With r2SCAN+rVV10, we obtain for C10H4Br2N4S4 [P21/c] (at 4 GPa) a hole effective mass (harmonic mean over directions) of 1.018 m_e.
Calculations on Sn3Br4I2 [P-3m1] (-2% biaxial strain in the (0001) plane) with rev-vdW-DF2 yield a hole effective mass (harmonic mean over directions) of 1.091 m_e, an elastic strain energy of 2.770 meV atom⁻¹ and an avg. in-plane stress (+ = tension) of -0.605 GPa.
Calculations on monoclinic HgN2 [C2/m] with GGA-PBEsol yield a hole effective mass (harmonic mean over directions) of 0.496 m_e.
Calculations on trigonal ordered Ga0.75Al0.25N [P3m1] ([0001] axis strained uniaxially by -1.6%) with r²SCAN yield a hole effective mass (harmonic mean over directions) of 0.609 m_e, an elastic strain energy of 3.325 meV atom⁻¹ and an axial stress under uniaxial loading (tensile positive) of -5.774 GPa.
Calculations on rhombohedral GaAl3P3Bi [R3m] with GGA-PBEsol (remark: doubtful: the gap is so narrow that the bands may be inverted) yield a hole effective mass (harmonic mean over directions) of 0.212 m_e.
With rSCAN, we obtain for tetragonal Li2CdSiSe4 [I-42m] a hole effective mass (harmonic mean over directions) of 1.375 m_e.
Calculations on monoclinic AlNbO4 [C2/m] (uniaxial [010] strain of +1.5%, laterally clamped) with WC (remark: doubtful) yield a hole effective mass (harmonic mean over directions) of 3.140 m_e.
Calculations on Pb2Zn2SeTe3 [P3m1] with r2SCAN+rVV10 yield a hole effective mass (harmonic mean over directions) of 0.398 m_e.
With LAK, we obtain for orthorhombic K4Au2PBi [Amm2] (remark: doubtful) a hole effective mass (harmonic mean over directions) of 1.289 m_e.
Calculations on triclinic Mg2Cd4Se5S [P1] with GGA-PBEsol yield a hole effective mass (harmonic mean over directions) of 0.286 m_e.
Calculations on TlMnF3 [Pm-3m] (+2% uniaxial strain along [001], other dimensions held) with GGA-PBEsol (remark: doubtful) yield a hole effective mass (harmonic mean over directions) of 2.895 m_e.
Calculations on Cd8Mg2SeSTe8 [P1] with r²SCAN yield a hole effective mass (harmonic mean over directions) of 0.276 m_e.
With HSE06+D3(BJ), we obtain for monoclinic C4I2F6Te [C2/c] (remark: doubtful) a hole effective mass (harmonic mean over directions) of 3.854 m_e.
Calculations on monoclinic AgCd2InSe4 [Cm] with mBJ (remark: doubtful) yield a hole effective mass (harmonic mean over directions) of 0.518 m_e.
With AM05, we obtain for cubic LiYRhSb [F-43m] a hole effective mass (harmonic mean over directions) of 0.317 m_e, a Hill-averaged shear modulus GH of 56.70 GPa, a VRH-averaged elastic modulus E of 144.4 GPa, an elastic stiffness constant C11 of 161.8 GPa and an elastic stiffness constant C12 of 78.05 GPa.
Calculations on tetragonal Ca4BiS2Cl [I4/mmm] with OFR2 yield a hole effective mass (harmonic mean over directions) of 0.401 m_e.
Calculations on rhombohedral Li2SnF6 [R3] (cell parameters taken from Li2PbF6) with PBEsol+D3 (remark: doubtful) yield a hole effective mass (harmonic mean over directions) of 7.620 m_e.
Calculations on tetragonal Na2TlNbO4 [I-42m] (biaxially strained by +2% in the (110) plane, cell otherwise fixed) with mTASK yield a hole effective mass (harmonic mean over directions) of 2.426 m_e.
Calculations on orthorhombic C4H6I2N2Zn [Cmcm] with DFT-LDA (remark: doubtful) yield a hole effective mass (harmonic mean over directions) of 1.231 m_e.
With r2SCAN+D3(BJ), we obtain for monoclinic ordered Na0.5Li0.5VSe1.5S0.5 [C2/m] ((001) plane strained biaxially by +1.5%) a hole effective mass (harmonic mean over directions) of 1.216 m_e, an elastic strain energy of 3.772 meV atom⁻¹ and an avg. in-plane stress (+ = tension) of 2.318 GPa.
With rVV10, we obtain for monoclinic C31H19N3 [Cc] (biaxially strained by -1.5% in the (001) plane, cell otherwise fixed) a hole effective mass (harmonic mean over directions) of 3.376 m_e, an elastic strain energy of 0.482 meV atom⁻¹ and an avg. in-plane stress (+ = tension) of -0.557 GPa.
With rVV10, we obtain for orthorhombic C2N2S3 [Pnma] a hole effective mass (harmonic mean over directions) of 2.742 m_e.
With r²SCAN, we obtain for triclinic BaK2GeSSe3 [P1] a hole effective mass (harmonic mean over directions) of 1.446 m_e.
With TM, we obtain for β-AgGaO2 (remark: doubtful) a hole effective mass (harmonic mean over directions) of 4.800 m_e.